4H-SiC (space group P63mc), Pd on Si's site, 4H polytype, charge +1, spin 1/2, on the hexagonal site of Si, about C3v symmetry, nucleus: Pd with 4 C at 2.02 to 2.09 Å, part of the defect, 2.09 Å from the atom with the most spin | HSE06 hybrid DFT (remark: transition-metal guests' couplings missed their lab check; the orbital term is left out, and may be large) | axial ¹⁰⁵Pd hyperfine coupling b (A∥ = a + 2b): -33.4 MHz